Computed values

R3m phase of InGaZnO₄ with tungsten impurities occupying 4% of the gallium lattice sites (4.9×10²⁰ per cm³), Ga and Zn separated into different layers, periodic neutral dopants, undoped r2SCAN lattice parameters, site sym. 3m, w/o SOC by DFT (r2SCAN) (remark: not checked against measurements; another form is close in energy, and other methods may prefer it) → total magnetic moment per dopant 2.01 μB, local magnetic moment of W 1.50 μB, magnetic moment on the atoms neighboring W 0.17 μB